First-principles data

Formula  System  Functional  Remark  Result
amorphous In-Ga-Zn oxide (In:Ga:Zn = 2:1:3)  Zn atom (bonded to 4 O; 3.04 Å from the defect) at interstitial H (charge -1; as H on metal; nearest metals In at 1.8 Å, Zn at 2.4 Å, Zn at 2.5 Å, In at 2.8 Å and Zn at 3.0 Å)  r2SCAN meta-GGA  such values missed their lab check; a learned potential made the glass; usually not the lowest form at this charge  quadrupole coupling C_Q of ⁶⁷Zn -25.9 MHz; field-gradient asymmetry η 0.41
a-Ga-Zn-O (cation ratio Ga:Zn = 5:1)  Zn atom (bonded to 4 O at 1.88 to 2.19 Å), quenched, defect-free, sample ID 8  r2SCAN with semicore states  such values missed their lab check; a learned potential made the glass  quadrupole coupling C_Q of ⁶⁷Zn 32.9 MHz
a-In-Zn-O (cation ratio In:Zn = 1:5)  Zn atom (bonded to 4 O; 2.64 Å from the defect) at interstitial H (charge -1; as a hydroxyl; nearest metals Zn at 2.4 Å, Zn at 2.4 Å, Zn at 2.5 Å, Zn at 2.6 Å and Zn at 2.6 Å)  HSE06 on r2SCAN geometries  such values missed their lab check; a learned potential made the glass; it may ionize in a larger cell; metals trap two of the electrons, and in HSE06 such forms are almost never as stable as charge +1; includes a lasting rearrangement of the glass; the sign means little, as η is near 1  quadrupole coupling C_Q of ⁶⁷Zn 21.7 MHz
a-In–Ga–Zn–O with cation ratio In:Ga:Zn = 1:2:1  Zn atom (bonded to 5 O; 3.23 Å from the defect) at an O vacancy (charge 0; the missing O was bonded to 1 In, 1 Ga and 1 Zn; nearest metals Ga at 1.6 Å, Zn at 1.8 Å, In at 2.5 Å, Zn at 3.2 Å and Ga at 3.3 Å)  r2SCAN meta-GGA  such values missed their lab check; a learned potential made the glass  quadrupole coupling C_Q of ⁶⁷Zn 21.6 MHz; field-gradient asymmetry η 0.55
a-In-Zn-O (cation ratio In:Zn = 1:2)  Zn atom (bonded to 4 O; 2.74 Å from the defect) at an O vacancy (charge 0; the missing O was bonded to 2 In and 2 Zn; nearest metals Zn at 1.7 Å, In at 2.1 Å, In at 2.1 Å, Zn at 2.7 Å and Zn at 3.3 Å)  r2SCAN meta-GGA  such values missed their lab check; a learned potential made the glass; it may ionize in a larger cell  quadrupole coupling C_Q of ⁶⁷Zn 26.3 MHz; field-gradient asymmetry η 0.24
amorphous In-Ga-Zn oxide (In:Ga:Zn = 3:2:1)  Zn atom (bonded to 4 O; 2.50 Å from the defect) at interstitial H (charge +1; as a hydroxyl; nearest metals Zn at 2.4 Å, In at 2.5 Å, Zn at 2.5 Å, Ga at 2.6 Å and Zn at 2.7 Å)  LAK on r2SCAN geometries  such values missed their lab check; a learned potential made the glass  quadrupole coupling C_Q of ⁶⁷Zn 30.5 MHz
amorphous In-Ga-Zn oxide (In:Ga:Zn = 1:3:2)  Zn atom (bonded to 4 O; 2.67 Å from the defect) at interstitial H (charge +1; as a hydroxyl; nearest metals Ga at 2.4 Å, In at 2.5 Å, In at 2.5 Å, Zn at 2.7 Å and Ga at 2.9 Å)  r2SCAN meta-GGA  such values missed their lab check; a learned potential made the glass  quadrupole coupling C_Q of ⁶⁷Zn 19.9 MHz; field-gradient asymmetry η 0.86
InGaZnO₄ (amorphous, quench rate = 270 K/ps)  Zn atom (bonded to 4 O; 3.30 Å from the defect) at an O vacancy with one H 2.3 Å away (charge -1; as H on metal; the missing O was bonded to 2 In and 2 Zn; the metals nearest to the vacant site are Zn at 1.6 Å, In at 1.8 Å, Zn at 1.9 Å, In at 2.3 Å and Ga at 3.4 Å)  HSE06 on r2SCAN geometries  such values missed their lab check; a learned potential made the glass; it may ionize in a larger cell; metals trap two of the electrons, and in HSE06 such forms are almost never as stable as charge +1  quadrupole coupling C_Q of ⁶⁷Zn 24.1 MHz
a-In–Ga–Zn–O with cation ratio In:Ga:Zn = 1:4:1  Zn atom (bonded to 4 O at 1.87 to 2.11 Å), quenched, defect-free, sample ID 5  r2SCAN with semicore states  such values missed their lab check; a learned potential made the glass  quadrupole coupling C_Q of ⁶⁷Zn -32.0 MHz
a-Ga-Zn-O (cation ratio Ga:Zn = 2:1)  Zn atom (bonded to 4 O; 3.13 Å from the defect) at interstitial H (charge -1; as H on metal; nearest metals Ga at 1.6 Å, Ga at 2.7 Å, Zn at 3.0 Å, Zn at 3.0 Å and Ga at 3.1 Å)  LAK on r2SCAN geometries  such values missed their lab check; a learned potential made the glass; usually not the lowest form at this charge  quadrupole coupling C_Q of ⁶⁷Zn -22.6 MHz
a-In-Zn-O (cation ratio In:Zn = 1:3)  Zn atom (bonded to 4 O; 2.93 Å from the defect) at an O vacancy (charge +2; the missing O was bonded to 2 In and 2 Zn; nearest metals Zn at 2.3 Å, Zn at 2.4 Å, In at 2.5 Å, In at 2.6 Å and Zn at 2.9 Å)  HSE06 on r2SCAN geometries  such values missed their lab check; a learned potential made the glass; the sign means little, as η is near 1  quadrupole coupling C_Q of ⁶⁷Zn -20.4 MHz
a-Ga-Zn-O (cation ratio Ga:Zn = 1:5)  Zn atom (bonded to 4 O and 1 H; to 4 O without the defect; 1.76 Å from the defect) at an O vacancy with one H 2.3 Å away (charge -1; as H on metal; the missing O was bonded to 2 Ga and 1 Zn; the metals nearest to the vacant site are Ga at 1.6 Å, Ga at 1.8 Å, Zn at 2.5 Å, Zn at 2.9 Å and Zn at 3.3 Å)  HSE06 on r2SCAN geometries  such values missed their lab check; a learned potential made the glass; metals trap two of the electrons, and in HSE06 such forms are almost never as stable as charge +1; the sign means little, as η is near 1  quadrupole coupling C_Q of ⁶⁷Zn 15.7 MHz
a-Ga-Zn-O (cation ratio Ga:Zn = 1:1)  Zn atom (bonded to 4 O at 1.89 to 2.01 Å), quenched, defect-free, sample ID 4  r2SCAN with semicore states  such values missed their lab check; a learned potential made the glass  quadrupole coupling C_Q of ⁶⁷Zn -19.0 MHz
a-In–Ga–Zn–O with cation ratio In:Ga:Zn = 1:1:4  Zn atom (bonded to 4 O at 1.91 to 2.08 Å), quenched, defect-free, sample ID 5  r2SCAN with semicore states  such values missed their lab check; a learned potential made the glass  quadrupole coupling C_Q of ⁶⁷Zn 24.9 MHz
a-In–Ga–Zn–O with cation ratio In:Ga:Zn = 1:3:6  Zn atom (bonded to 4 O at 1.95 to 2.04 Å), quenched, defect-free, sample ID 6  LAK on r2SCAN geometries  such values missed their lab check; a learned potential made the glass  quadrupole coupling C_Q of ⁶⁷Zn 19.3 MHz
a-In–Ga–Zn–O with cation ratio In:Ga:Zn = 3:1:2  Zn atom (bonded to 5 O; 3.69 Å from the defect) at an O vacancy holding two H (charge +2; as one H on metal and a hydroxyl; the missing O was bonded to 4 In; nearest metals In at 2.1 Å, In at 2.3 Å, In at 2.3 Å, In at 2.6 Å and Ga at 3.5 Å)  HSE06 on r2SCAN geometries  such values missed their lab check; a learned potential made the glass  quadrupole coupling C_Q of ⁶⁷Zn 18.1 MHz